Computed values

With ωB97X-D3(BJ), we obtain for gaseous B2H6⁺ (doublet, cation of: diborane) a zero-point energy of 1.528 eV, a lowest harmonic wavenumber of 239 cm-1 and a highest harmonic wavenumber of 2820 cm-1.

With ωB97X-D3(BJ), we obtain for gaseous POI2⁻ (singlet, anion of: diiodooxophosphorus) a zero-point energy of 0.144 eV.

Calculations on gaseous HO2 (name: hydroperoxyl radical) with ωB97X-D3(BJ) yield a zero-point energy of 0.394 eV.

Calculations on gaseous Mg(OMe)⁺ (singlet, cation of: methoxomagnesium) with ωB97X-D3(BJ) yield a zero-point energy of 1.137 eV, a lowest harmonic wavenumber of 88 cm-1 and a highest harmonic wavenumber of 3140 cm-1.

Calculations on gaseous CH3CF3 (name: 1,1,1-trifluoroethane) with ωB97X-D3(BJ) yield a zero-point energy of 1.435 eV, a lowest harmonic wavenumber of 230 cm-1 and a highest harmonic wavenumber of 3189 cm-1.

With ωB97X-D3(BJ), we obtain for gaseous SiF3(OtBu)⁺ (doublet, cation of: (tert-butoxy)trifluorosilane) a zero-point energy of 3.638 eV.

Calculations on gaseous SnF⁺ (singlet, cation of: tin monofluoride) with ωB97X-D3(BJ) yield a zero-point energy of 0.043 eV and a harmonic wavenumber of 700 cm-1.

Calculations on gaseous Al(NCO)⁺ (doublet, cation of: (isocyanato)aluminium) with ωB97X-D3(BJ) yield a zero-point energy of 0.377 eV, a lowest harmonic wavenumber of 77 cm-1 and a highest harmonic wavenumber of 2408 cm-1.